Task: estimate the mBJ result for ordered SrZr$_{0.5}$Ti$_{0.5}$O$_3$ (Amm2) (remark: doubtful).
Answer: electron effective mass 3.32 m_0